Re_Ga in TlSe-type In0.5Ga0.5Te (1/8 substitution) was studied in r2SCAN, where its energy of substitution equals 3.6 eV.
Zn substituting for Pt in MoPt4 [C2/m] (1 in 24) was studied in PBEsol, where its energy of substitution equals -0.5 eV.
Co_Au in BaLaAuTe3 [#63] (1/6 substitution) was studied in r2SCAN+rVV10 (remark: doubtful: it includes the strain energy of another functional's geometry), where its energy of substitution equals 0.6 eV.
Al_Ti (15-fold site) in Ti2Nb4Co7 [#160] (1/8 substitution) was studied in r2SCAN+rVV10 (remark: doubtful: it includes the strain energy of another functional's geometry), where its energy of substitution equals 0.0 eV.
Within rev-vdW-DF2, Pb_Ga (5-fold site) in La2Pt4NiGa3 [#21] (1/9 substitution) (remark: doubtful: it includes the strain energy of another functional's geometry) is found to have an energy of substitution of 1.8 eV.
Mo_Hf in Sc4Hf3TaN8 [#166] (1/6 substitution) was studied in r2SCAN (remark: doubtful), where its energy of substitution equals 2.9 eV.
Within PET-MAD-S 1.6 (machine-learned potential), P_C in HfRu3C [#221] (1/8 substitution) is found to have an energy of substitution of 0.7 eV.
Zn_Pd in pyrite-type palladium diselenide (1/8 substitution) was studied in PBEsol, where its energy of substitution equals 0.2 eV.
As substituting for Ge (site 2 of 3) in Ti3Ta3Ge4 [C2] (1 in 12) was studied in HSE06, where its energy of substitution equals -0.3 eV.
Bi substituting for Si (site 9 of 10) in Sn3GeSi10 [Cm] (1 in 50) was studied in r2SCAN+SOC (remark: doubtful: it includes the strain energy of another functional's geometry), where its energy of substitution equals 1.6 eV.
Within PET-OMat-S (machine-learned potential), Cu substituting for Pd (next to 4 In, 6 Pd and 4 Zn) in Pd3ZnIn2 [P4/mmm] (1 in 12) is found to have an energy of substitution of 1.0 eV.
Within PET-OMAD-S (machine-learned potential), Lu_Sc (8-fold site) in Sc3PtNi2 [#123] (1/12 substitution) is found to have an energy of substitution of 0.1 eV.
Within BLYP, Nb_Se in magnesium selenate [#82] (1/8 substitution) (remark: doubtful: it includes the strain energy of another functional's geometry) is found to have an energy of substitution of -7.6 eV.
Hg substituting for Al in H6AlO4I [C2/c] (1 in 4) was studied in r2SCAN, where its energy of substitution equals 9.5 eV.
Within HSE06, Na substituting for Ca in Ca3AlO [Pm-3m] (1 in 24) (remark: doubtful: it includes the strain energy of another functional's geometry) is found to have an energy of substitution of 1.2 eV.
Cl_N in Zr4AlN2 [#63] (1/8 substitution) was studied in LDA (remark: doubtful: it includes the strain energy of another functional's geometry), where its energy of substitution equals 2.8 eV.
Within HSE06, Zn_In in ordered In0.5Ga0.5Sn [#123] (1/8 substitution) (remark: doubtful: the cells may differ in a second way, such as a distortion that only some of them made, so their differences needn't come from the stated change) is found to have an energy of substitution of 0.9 eV.
Within HSE06, P_Se in selenium [#221] (1/32 substitution) (remark: doubtful) is found to have an energy of substitution of 0.5 eV.
Al substituting for Zn (site 5 of 6) in Zn6STe5 [Pm] (1 in 12) was studied in PET-MAD-S 1.6 (machine-learned potential), where its energy of substitution equals 0.4 eV.
Zn_In (next to 2 As and 2 Sb) in In3Al3As4Sb2 [#3] (1/6 substitution) was studied in WC (remark: doubtful: it includes the strain energy of another functional's geometry), where its energy of substitution equals 0.6 eV.
Within PBEsol, Nb substituting for Mo (site 2 of 4) in Mo9Pt2Ag [P2/m] (1 in 18) is found to have an energy of substitution of -0.3 eV.
Mo_Ta in wolframite indium tantalate (1/4 substitution) was studied in HSE06, where its energy of substitution equals 4.2 eV.
As substituting for Te (site 2 of 2) in Ag2ZnSnSTe3 [Cm] (1 in 12) was studied in rev-vdW-DF2 (remark: doubtful: it includes the strain energy of another functional's geometry), where its energy of substitution equals 0.6 eV.
Within r2SCAN, Cl_Te (next to 3 Be and 1 Zn) in Be3HgZn2Te6 [#156] (1/18 substitution) is found to have an energy of substitution of 1.0 eV.
Within HSE06, Pb_Sc in Sc2CdSe4 [#141] (1/8 substitution) is found to have an energy of substitution of 4.7 eV.
Within MS0, Br substituting for Se (site 5 of 7) in Hf3ZrSe7Te [P3m1] (1 in 21) (remark: doubtful: it includes the strain energy of another functional's geometry) is found to have an energy of substitution of 0.1 eV.
Ga_Au (13-fold site) in Ni3Au4 [#139] (1/20 substitution) was studied in r2SCAN+rVV10 (remark: doubtful: it includes the strain energy of another functional's geometry), where its energy of substitution equals -0.7 eV.
Ge_Ga in ordered In0.6Ga0.4N [#119] (1/10 substitution) was studied in MACE-MPA-0 (machine-learned potential), where its energy of substitution equals 0.8 eV.
Within MACE-MPA-0+D3(BJ) (machine-learned potential), Tl substituting for In in TaRu2In [P4/mmm] (1 in 8) is found to have an energy of substitution of 1.1 eV.
Within GAM, Pd_Ni (next to 4 Fe, 2 Ni and 6 Pt) in Fe3Co2Pt3Ni4 [#25] (1/16 substitution) (remark: doubtful: it includes the strain energy of another functional's geometry) is found to have an energy of substitution of 0.2 eV.
P substituting for N (site 3 of 3) in Ti2HfCN2 [P-3m1] (1 in 16) was studied in PBEsol, where its energy of substitution equals 4.2 eV.
Within GAM, Zr_Ba in rhombohedral barium bismuthate (1/8 substitution) (remark: doubtful: it includes the strain energy of another functional's geometry) is found to have an energy of substitution of -1.5 eV.